Ag2ZrP2 in P-3m1, #164 was studied in DFT (r2SCAN), where its ρ equals 6.631 g/cc, its mean distance to the closest neighbouring atom equals 2.570 Å, its cell parameter a equals 4.003 Å, its lattice parameter c equals 6.656 Å and its average Ag-site bond length (4 nearest neighbors) equals 2.592 Å. Within DFT (r2SCAN), Mg4Zn3CdIn4 in P-43m, #215 is found to have a ρ of 5.339 g/cc, a mean distance to the closest neighbouring atom of 2.777 Å, a cell parameter a of 6.456 Å, an average bond length from Zn to its 8 closest atoms of 2.770 Å and an average bond length from Cd to its 8 closest atoms of 2.875 Å.